First-principles data

We ran DFT-HSE06 on CaHf<sub>8</sub>O<sub>17</sub> (No. 146) and found that its bandgap calculated with spin–orbit coupling (SOC) is 6.13 eV.
When PbBi<sub>3</sub>Ge<sub>5</sub>O<sub>14</sub>(AsO<sub>4</sub>) (No. 1) is calculated with r2SCANh, the bandgap calculated with spin–orbit coupling (SOC) is 3.57 eV, the ρ<sub>calc</sub> is 6.08 g/cm^3 and the energy above the convex hull of competing phases is 43 meV atom⁻¹.
When Na<sub>7</sub>Mg<sub>8</sub>CdOF<sub>23</sub> (No. 1) is calculated with DFT-HSE06, the bandgap calculated with spin–orbit coupling (SOC) is 5.06 eV.
When K<sub>3</sub>AgMg<sub>4</sub>(AsO<sub>4</sub>)<sub>4</sub>·4H<sub>2</sub>O (No. 1) is calculated with DFT-HSE06, the bandgap calculated with spin–orbit coupling (SOC) is 4.55 eV, the ρ<sub>calc</sub> is 3.31 g/cm^3 and the energy above the convex hull of competing phases is 14 meV atom⁻¹.
We ran DFT-HSE06 on LiCd2Al5Te10 (P1) and found that its bandgap calculated with spin–orbit coupling (SOC) is 2.39 eV.
We ran DFT-HSE06 on Li<sub>12</sub>HgCd<sub>5</sub>S<sub>12</sub> (No. 111) and found that its bandgap calculated with spin–orbit coupling (SOC) is 2.61 eV.
We ran r2SCANh on La<sub>8</sub>AgGa<sub>15</sub>O<sub>36</sub> (No. 3) and found that its bandgap calculated with spin–orbit coupling (SOC) is 2.15 eV, its ρ<sub>calc</sub> is 5.98 g/cm^3 and its energy above the convex hull of competing phases is 87 meV atom⁻¹.
We ran HSEsol on La12BiMg6Pt4IrO36 (P-1) and found that its bandgap calculated with spin–orbit coupling (SOC) is 2.18 eV, its ρ<sub>calc</sub> is 8.05 g/cm^3 and its energy above the convex hull of competing phases is 15 meV atom⁻¹.